With DFT (PBEsol), we obtain for CoBi (P63/mmc) (on the lattice of CoSb) a mean distance to the nearest neighbour of 2.551 Å and a mean distance from the Bi site to its 6 nearest neighbours of 2.551 Å.
With rVV10, we obtain for NiWF6 (#148) a largest spin moment on one atom of 1.456 μB.
With r2SCAN meta-GGA, we obtain for Ru2Co3Ag (#123) a density of 10.31 g/cm³, a mean distance to the nearest neighbour of 2.588 Å, a lattice constant a of 2.638 Å, a lattice constant c of 11.26 Å and a mean distance from the Co site to its 12 nearest neighbours of 2.645 Å.
Calculations on cubic perovskite calcium ferrate(IV) with DFT (PBEsol) yield a lowest optical phonon at the zone centre (negative if imaginary) of 115.8 cm⁻¹.
With DFT (PBEsol), we obtain for Pd10MgZn (#12) an elastic Debye temperature of 314.3 K.
With DFT (PBEsol), we obtain for InGa5P5As (#156) (remark: without LO-TO splitting) a top optical phonon of 380 cm⁻¹.
Calculations on SrZnPtO4 (#10) with DFT (PBEsol) yield a mean electronic relative permittivity of 4.779 and a long-wavelength refractive index (mean over directions) of 2.186.
Calculations on Ga3AlPSb3 (#8) with HSE06 hybrid DFT yield a calculated smallest direct gap of 0.752 eV.
Calculations on Ti5Ag3 (#115) with EAM (force field) (remark: without LO-TO splitting) yield a top optical phonon of 373 cm⁻¹.
With HSE06 hybrid DFT, we obtain for ScZrTaO6 (#102) (biaxially strained by +2.4% in the (001) plane) a strain normal to the (001) plane of -1.352 %.
Calculations on PdAgCu (#156) with r2SCAN meta-GGA yield a resistivity times mean free path, ρλ (in the basal plane) of 8.536 10⁻¹⁶ Ω m² and a resistivity times mean free path, ρλ (along c) of 12.59 10⁻¹⁶ Ω m².
With HSE06 hybrid DFT, we obtain for In4GaAs4Sb (#160) a calculated band gap of 0.28 eV.
With HSE06 hybrid DFT, we obtain for Ti3Mo2Si2C7 (#160) (-2.25% biaxial strain parallel to (0001), zero out-of-plane strain) an energy relative to the unstrained cell of 19.43 meV/atom and a mean in-plane stress, positive in tension of -12.07 GPa.
Calculations on Mg5OSe4 (#71) with DFT (PBEsol) yield an energy of formation of -1.38 eV per atom.
Calculations on barium hexafluoroiridate(IV) (BaIrF6) (#166) (biaxially strained by +0.75% in the (11-20) plane) with AM05+SOC (remark: doubtful: the run may have ended in a false, metastable or unconverged electronic or spin state) yield a net moment of 0.00 μB per atom.
With r2SCAN meta-GGA, we obtain for Ti4Mo (#166) a density of states within about 0.2 eV of the Fermi level of 0.976 states/eV per atom, a Drude plasma energy (mean over directions) of 3.475 eV, a Drude plasma energy (in the basal plane) of 3.391 eV, a Drude plasma energy (along c) of 3.638 eV, a resistivity times mean free path, ρλ (mean over directions) of 13.92 10⁻¹⁶ Ω m² and a resistivity times mean free path, ρλ (in the basal plane) of 13.74 10⁻¹⁶ Ω m².